Calculated properties

C dangling bond (three Si back bonds) near the interface of SiO2 with the polar faces of 4H-SiC, 0.8 Å into the 4H-SiC from interface 2, the C face, (000-1), of 4H-SiC against SiO2, total charge 0, reaction: C-F + H2O → C-OH + HF
functional: RPBE
remark: one path at one site in one model; an end point may not be fully relaxed; the reactants have a lower arrangement; not checked against measurements
energy of the initial state with respect to a lone neutral passivated site and a free H2O molecule: 0.36 eV

Si4O5N2 on Si(001), Si dangling bond (backed by three Si, a model of the Pb1 centre) near the interface, 1.0 Å into the Si from interface 2, total charge 0, reaction: among the atoms of Si-F + H2O, a step that breaks Si-F and Si-O and forms Si-O and Si-F
functional: DFT-r2SCAN
remark: one path at one site in one model; not checked against measurements
energy of the initial state with respect to a lone neutral passivated site and a free H2O molecule: -0.31 eV
final-state energy E_FS measured from the neutral passivated site and gas-phase H2O at infinite separation: 0.51 eV

Si dangling bond back-bonded to three O atoms near the interface of SiO2 on Si0.75Ge0.25(001) strained to Si, 3.6 Å into the amorphous SiO2 from interface 2, total charge 0, reaction: Si-F + H2O → Si-OH + HF
functional: DFT-r2SCAN
remark: one path at one site in one model; not checked against measurements
energy of the initial state with respect to a lone neutral passivated site and a free H2O molecule: -0.26 eV
TS energy vs. isolated neutral passivated site + H2O(g): 1.03 eV

Si dangling orbital (•Si≡Ge2O) in the near-interface region of HfO2/SiO2 on (001)-oriented Si0.75Ge0.25 strained to the Si lattice, 0.4 Å into the Si0.75Ge0.25 from interface 4, the lower (001) face of Si0.75Ge0.25 against SiO2, total charge 0, reaction: Si-F + H2O → Si-OH + HF
functional: DFT-HSE06
remark: one path at one site in one model; the molecule starts bonded to another atom; not checked against measurements
energy of the initial state with respect to a lone neutral passivated site and a free H2O molecule: -1.31 eV